Computed values

1. V3Ru4Zn (space group R-3m): DFT-PBEsol DOS within ~0.2 eV of EF 0.590 states/eV per atom, GH 115.8 GPa, modulus of elasticity (Hill average) 303.3 GPa, second-order elastic constant C11 421.2 GPa, second-order elastic constant C12 187.2 GPa, second-order elastic constant C13 187.8 GPa
2. cubic IrRhZnSn (space group F-43m), (1 1 0) face, d_slab = 6.6 Å: DFT-HSE06 (remark: doubtful: it includes the strain energy of another functional's geometry) γ_surf 1.41 J m⁻²
3. tetragonal cadmium diarsenide (CdAs2) (space group I4122), substitutional Au on the As site (AuAs), sublattice concentration 1/16: r2SCAN+D4 (remark: doubtful: it includes the strain energy of another functional's geometry) substitutional energy 1.41 eV
4. monoclinic PtSeTe (space group C2/m), (0 1 0) face, d_slab = 8.0 Å: DFT-r2SCAN DOS within ~0.2 eV of EF 0.584 states/eV per atom
5. NaO2Br (space group P21/c), (010) surface, 11.3 Å film: DFT-PBEsol γ_surf 0.17 J m⁻²
6. alpha-PbO2-type magnesium fluoride, substitutional Bi on the Mg site (BiMg), sublattice concentration 1/8: DFT-HSE06 calculated maximum gap around the Fermi energy 4.990 eV, calculated ε(lowest unoccupied) − ε(highest occupied) 2.104 eV, cell spin magnetic moment 1 Bohr magnetons, maximum site-projected spin moment 0.460 Bohr magnetons [experiment: undoped MgF2 (P42/mnm): optical gap 11.8 eV (single crystal, approximate one-photon absorption edge)]
7. monoclinic CoCu2 (space group P2/m), (0 0 1) face, d_slab = 18.5 Å: HSEsol net spin moment 0.68 μ_B/atom
8. monoclinic ScHf2TaC4 (space group P2/m), neutral Hf-site vacancy (VHf) (site 1 of 2), supercell size: 32 atoms, reference: pure elements: DFT-HSE06 (remark: doubtful: it includes the strain energy of another functional's geometry) defect formation enthalpy ΔHf 10.14 eV
9. monoclinic MgV2O2F8 (space group C2/m): r2SCAN+rVV10 cell volume per atom 13.8 Å³/atom
10. tetragonal Au7CuAl2 (space group I4/mmm), neutral Cu-on-Al antisite (CuAl), cell size N_atoms = 30: DFT-r2SCAN average outward displacement of the defect's nearest neighbors -0.001 angstrom, displacement d_max of the most displaced host atom 0.055 angstrom
11. tetragonal HfCrN (space group P4/nmm), (1 0 0) face, d_slab = 9.3 Å: MS1 (remark: doubtful) DOS within ~0.2 eV of EF 0.346 states/eV per atom, spin polarization near the Fermi level 13.75 %, maximum site-projected spin moment 2.504 Bohr magnetons
12. orthorhombic TaAg5Pt3 (space group Imm2): DFT-PBEsol mean interatomic distance between silver and its 12 nearest neighbouring atoms 2.843 angstrom
13. tetragonal Hf8Co4Cu3Rh (space group I4/mmm): PET-OMat-S (machine-learned potential) compression modulus 142 GPa
14. Ti2FeCoSb2 (space group R3m), (11-20) surface, 6.2 Å film: DFT-r2SCAN (remark: doubtful) γ_surf 1.66 J m⁻²
15. monoclinic Pt2NiCuAl6 (space group Cm), substitutional Zn on the Pt site (ZnPt) (next to 8 Al, 2 Cu and 1 Pt), sublattice concentration 1/6: MS-PBEl (remark: doubtful: it includes the strain energy of another functional's geometry) substitutional energy 2.93 eV
16. tetragonal Ru3CoAl4 (space group I4/mmm), (1 0 0) face, d_slab = 10.4 Å: SevenNet-l3i5 (machine-learned potential) γ_surf 2.30 J m⁻²